Formula, Space group, Method, Energy of formation [eV per atom], lab value
Ta₂VCo₃, #194, DFT (r2SCAN), -0.2, -
Chevrel-phase LaMo₆Se₈, -, DFT (PBE), -0.8, -
strontium perchlorate, #2, DFT (r2SCAN), -0.7, Sr(ClO4)2 (phase not stated): formation enthalpy = -762.79 kJ/mol (298 K)
CsTlTa₂O₆, #74, DFT (r2SCAN), -2.6, -
Ba₅Bi₃, #193, DFT (r2SCAN), -1.1, -
FeAg₇O₂, #166, DFT (r2SCAN), -0.4, -
VCo₃Si₆, #116, DFT (r2SCAN), -0.2, -
MnIrPtZn, #99, DFT (r2SCAN), -0.5, -
LiTi₄Ga₅, #83, DFT (r2SCAN), -0.5, -
BaTa₂N₄, #63, DFT (r2SCAN), -1.2, -
SrLaF₅, #123, r2SCANh, -4.3, -
B₃Se₄S, #14, r2SCAN+rVV10, -0.2, -